First-principles data

Ba2CaPbTi4O12 [Fmm2] | hybrid DFT (HSE06) (remark: doubtful: the cell and its end members may not have kept one structure) | BaPbTi2O6–BaCaTi2O6 mixing energy (Pmm2 endmembers as reference) 1.259 meV per atom
Mg2TaN3, (100) thin film, t_film ≈ 10 Å, surface ∥ parent {11-20}_hex, Zn replacing the outermost Mg | hybrid DFT (HSE06) | ionization potential 6.56 eV
MnAgIn2Se3S [Cm] | MACE-MPA-0 (machine-learned potential) | transverse wave speed c_T in a polycrystalline solid 1.245 km s⁻¹ | Debye temperature Θ_D from the average sound velocity 138.5 K
Si2GeSn [Imm2], neutral Ge vacancy, 32-atom cell, from the pure elements | PET-MAD-S 1.6 (machine-learned potential) | formation energy E_f 3.38 eV